Cl-terminated Si0.5Ge0.5(100)-(2×1) (one Cl per dimer atom), recoil ejection of SiCl from the surface, kick 25° from the outward normal at a random open azimuth to the group SiCl as a whole, which has 3 Si-Ge bonds to the surface and whose Si lies 2.03 Å below the highest atom, 1.22 nm² cell at 0 K, one trajectory after a recoil of 7.851 eV by r2SCAN molecular dynamics -> magnetic moment summed over the atomic spheres of the SiCl at 12.3 fs 0.00 μB, magnetic moment summed over the atomic spheres of the SiCl at 26.2 fs 0.00 μB, magnetic moment summed over the atomic spheres of the SiCl at 43.06 fs 0.00 μB, magnetic moment summed over the atomic spheres of the SiCl at 63.68 fs 0.08 μB, magnetic moment summed over the atomic spheres of the SiCl at 86.32 fs 0.04 μB, magnetic moment summed over the atomic spheres of the SiCl at 109.57 fs 0.13 μB